Calculated properties

DFT-PBEsol run on Ba2TiTaO6 (P4/mmm), under biaxial strain of -1% in the (001) plane finished: lattice constant a = 3.993 Å, unit cell dimension c = 8.127 Å, density = 7.684 g/cc, ⟨d_NN⟩ = 2.155 Å, shortest O–X distance (X in the first shell) = 1.996 Å, longest O–X distance (X = first-shell neighbor) = 2.051 Å
DFT-PBEsol run on SiMo4Ge7 (Pm), under biaxial strain of -0.5% in the (001) plane finished: volume = 15 Å^3/atom
MS2 run on CsGeI3 (R3m) (remark: doubtful: it includes the strain energy of another functional's geometry) finished: ΔE_f = -1.0 eV/atom
DFT-PBE run on LiNbS2 (P-6m2), under biaxial strain of -0.5% in the (0001) plane finished: density of electronic states g(E) within roughly 0.4 eV on either side of the Fermi level = 0.328 states/eV per atom, strain energy = 0.460 meV per atom, average of the two in-plane principal stresses (tension taken as positive) = -0.897 GPa
DFT-PBE run on InNa3O2 (Pmmm) finished: ΔE_f = -1.0 eV/atom
GFN1-xTB (tight binding) run on InB5As6 (Amm2) (remark: doubtful: it relaxed to a cell whose proportions differ from the given one's by over 8%) finished: volume = 17 Å^3/atom
DFT-PBEsol run on Ba3ZrSn2O9 (P-3m1) finished: volume = 14 Å^3/atom
PET-OMAD-S (machine-learned potential) run on HfPdGe (P4/nmm) finished: ΔE_f = -0.4 eV/atom
DFT-PBE run on WMo2ReS8 (P3m1), under biaxial strain of +1% in the (0001) plane, other dimensions fixed finished: calculated energy band gap = 0.0 eV
TPSS run on SnSrHf2O6 (P4/mmm), under 3 GPa finished: volume = 14 Å^3/atom
CHGNet 0.3.0+D3(BJ) (machine-learned potential) run on ZrMoO5 (Pm), +1% biaxial strain in the (010) plane finished: volume = 14 Å^3/atom
GW (G0W0@PBE) run on Sr3CdF8 (Pm-3m) finished: calculated energy band gap = 7.8 eV
DFT-PBEsol run on AlIn3N4 (P-43m) finished: volume = 14 Å^3/atom
GLLB-SC run on In5GaSe6, freestanding sheet finished: m_e* = 0.20 m_e
PET-OMAD-S (machine-learned potential) run on wurtzite ZnS (P63mc), -3.6% uniaxial strain along [11-20] finished: strain energy = 7.742 meV per atom, uniaxial stress (tension positive) = -3.549 GPa
DFT (r2SCAN) run on hexagonal dinickel silicide finished: lattice constant a = 3.871 Å, unit cell dimension c = 4.927 Å, density = 7.557 g/cc, ⟨d_NN⟩ = 2.311 Å; vs experimental value: a = 3.805, c = 4.89 Å (θ (Ni2In type)), density 7.88 g/cm³ (θ, hexagonal, X-ray)
DFT-PBEsol run on Ru2GeSi (P2_1) finished: volume = 14 Å^3/atom
WC run on MgIn (Pm-3m) (remark: without LO-TO splitting) finished: ω_max(Γ) = 173 cm-1
DFT-PBEsol run on L10 PtPd (P4/mmm), under biaxial strain of -0.5% in the (001) plane finished: calculated energy band gap = 0.0 eV
DFT-PBEsol run on LuAlO3 (lutetium orthoaluminate) (P6_3/mmc), under biaxial strain of -0.5% in the (10-10) plane finished: volume = 11 Å^3/atom
CHGNet 0.3.0 (machine-learned potential) run on BaSrTi2O6 (BST 50/50) (Fm-3m) finished: volume = 13 Å^3/atom
hybrid DFT (HSE06) run on Pb3S2Se (P-3m1), under biaxial strain of -3% in the (0001) plane, other dimensions fixed finished: calculated energy band gap = 0.2 eV
BLYP run on InCl3 (indium trichloride), freestanding sheet, lattice parameters set to InBr3 values finished: lowest optical phonon frequency at Γ (imaginary shown as negative) = 55.08 cm-1
DFT-PBE run on CoPd2Mn (Cm) finished: density = 9.629 g/cc, ⟨d_NN⟩ = 2.613 Å, lattice constant a = 9.065 Å, unit cell dimension b = 2.774 Å, unit cell dimension c = 4.623 Å, angle β between the conventional lattice vectors a and c = 104.3 deg
DFT-PBE run on HfTiNi2Sn2 (Pmn21), +4.5% biaxial strain in the (100) plane, other dimensions held finished: strain energy = 60.56 meV per atom, average of the two in-plane principal stresses (tension taken as positive) = 10.51 GPa
PBE+D3(BJ) run on In2NP (P-6m2) (remark: doubtful) finished: density of electronic states g(E) within roughly 0.2 eV on either side of the Fermi level = 0.187 states/eV per atom
hybrid DFT (HSE06) run on Ba2SnTiO6 (P4/mmm), under 8 GPa finished: calculated smallest direct gap = 4.418 eV
vdW-DF-C09 run on LiMg2Ga (Fm-3m) finished: K_0 = 41 GPa
DFT-PBEsol run on AuCuCd2Si2 (F222) finished: ΔE_f = 0.2 eV/atom
mBJ run on Ta2O5 (Cmmm), +0.5% biaxial strain in the (001) plane (remark: doubtful) finished: m_e* = 0.54 m_e
Stillinger-Weber (force field) run on Zn2STe (R3m), +0.75% uniaxial strain along [0001] finished: strain energy = 0.406 meV per atom, uniaxial stress (tension positive) = 0.710 GPa
TPSS run on HfNbSi2 (R-3m) finished: density of electronic states g(E) within roughly 0.2 eV on either side of the Fermi level = 0.561 states/eV per atom, Fermi-surface average of v_F = 4.057 10⁵ m/s